When Bi4O4Se3 in Amm2 is calculated with HSE06 + SOC, the conductivity-to-relaxation-time ratio (undoped, c direction, 300 K) is 1.2e-06 ×10¹⁸ per Ω m s.

When the lithium barium phosphide LiBaP in P63/mmc is calculated with r2SCAN + SOC, the undoped electrical conductivity over relaxation time at 600 K is 2.1e-05 ×10¹⁸ per Ω m s.

When Na2C6O4Br2·4H2O in P-1 is calculated with r2SCAN + SOC, the undoped electrical conductivity over relaxation time at 900 K is 0.00058 ×10¹⁸ per Ω m s.

When PtSi3P2 in P1 is calculated with r2SCAN + SOC (remark: The undoped crystal's own electrons and holes change the coefficient by 10 μV/K or more up to 10¹⁹ per cm³ at 900 K, and the second set's often at heavier doping and lower temperature too. Those values hang on the gap, and on giving electrons and holes the same relaxation time. r2SCAN usually makes a gap too narrow. HSE06 gives these bands a gap of 1.00 eV), the smallest principal value of intrinsic σ/τ at 300 K is 7.9e-07 ×10¹⁸ per Ω m s.

When K2PtAs2 in Cmcm is calculated with r2SCAN + SOC (remark: The undoped crystal's own electrons and holes change the coefficient by 10 μV/K or more up to 10¹⁸ per cm³ at 300 K, up to 10²⁰ at 600 K and up to 10²⁰ at 900 K, and the second set's often at heavier doping and lower temperature too. Those values, of which some even have their sign reversed, hang on the gap, and on giving electrons and holes the same relaxation time. r2SCAN usually makes a gap too narrow), the a-axis electrical conductivity per relaxation time σ/τ of the undoped material at 300 K is 0.025 ×10¹⁸ per Ω m s, the a-axis electrical conductivity per relaxation time σ/τ of the undoped material at 600 K is 1.5 ×10¹⁸ per Ω m s and the ratio of b-axis electrical conductivity to relaxation time at 300 K without doping is 0.0015 ×10¹⁸ per Ω m s.

We ran HSE06 + SOC on 2H-WSe2 in P63/mmc and found that its a-axis electrical conductivity per relaxation time σ/τ of the undoped material at 600 K is 1.5e-05 ×10¹⁸ per Ω m s and its conductivity-to-relaxation-time ratio (undoped, c direction, 600 K) is 9.8e-06 ×10¹⁸ per Ω m s.

We ran r2SCAN + SOC on C6H2KN3O7 in P21/m and found that its largest principal value of the undoped σ/τ tensor at 900 K is 9.2e-05 ×10¹⁸ per Ω m s and its smallest principal value of intrinsic σ/τ at 900 K is 1.3e-05 ×10¹⁸ per Ω m s.

We ran HSE06 + SOC on LaTeCl in P4/nmm and found that its a-axis electrical conductivity per relaxation time σ/τ of the undoped material at 600 K is 0.00084 ×10¹⁸ per Ω m s, its a-axis electrical conductivity per relaxation time σ/τ of the undoped material at 900 K is 0.028 ×10¹⁸ per Ω m s, its conductivity-to-relaxation-time ratio (undoped, c direction, 600 K) is 0.00033 ×10¹⁸ per Ω m s and its conductivity-to-relaxation-time ratio (undoped, c direction, 900 K) is 0.011 ×10¹⁸ per Ω m s.

When PtGeS3 in C2/m is calculated with r2SCAN + SOC, the largest principal value of the undoped σ/τ tensor at 600 K is 1.7e-05 ×10¹⁸ per Ω m s and the undoped σ/τ along the second-best conducting axis at 600 K is 1.4e-05 ×10¹⁸ per Ω m s.

When cubic TiS2 in Fd-3m is calculated with HSE06 + SOC, the undoped electrical conductivity over relaxation time at 300 K is 0.023 ×10¹⁸ per Ω m s, the undoped electrical conductivity over relaxation time at 600 K is 0.49 ×10¹⁸ per Ω m s and the undoped electrical conductivity over relaxation time at 900 K is 1.8 ×10¹⁸ per Ω m s.

When Ba2GeAs2 in P21/c is calculated with r2SCAN + SOC (remark: The undoped crystal's own electrons and holes change the coefficient by 10 μV/K or more up to 10¹⁸ per cm³ at 600 K and up to 10¹⁹ at 900 K, and the second set's often at heavier doping and lower temperature too. Those values, of which some even have their sign reversed, hang on the gap, and on giving electrons and holes the same relaxation time. r2SCAN usually makes a gap too narrow. HSE06 gives these bands a gap of 0.91 eV), the undoped electrical conductivity over relaxation time at 300 K is 5.8e-06 ×10¹⁸ per Ω m s.

We ran HSE06 + SOC on SnGe4Te4Se in R3m and found that its conductivity-to-relaxation-time ratio (undoped, c direction, 300 K) is 4.3e-05 ×10¹⁸ per Ω m s, its conductivity-to-relaxation-time ratio (undoped, c direction, 600 K) is 0.038 ×10¹⁸ per Ω m s and its conductivity-to-relaxation-time ratio (undoped, c direction, 900 K) is 0.47 ×10¹⁸ per Ω m s.